Crystal; Case; Method; Remark; Vertical level above valence band of amorphous InGa3Zn2O8 (charge +3 to +4) [eV]; Relaxation energy after the vertical transition (charge +3 to +4) [eV]; Mass-weighted displacement ΔQ between the charge states (+4/+3) [amu^½ Å]
substitutional N on an O site near the amorphous HfO₂/amorphous InGa₃Zn₂O₈ interface; at a depth of 1.9 Å in amorphous HfO₂ from interface 1, with 3 Hf and 1 Zn nearest neighbors; DFT-HSE06; "one site in one model; one charge is only metastable; includes a wider rearrangement of the stack; not converged with the cell's size; this method missed its lab check"; 1.40; 1.67; 6.0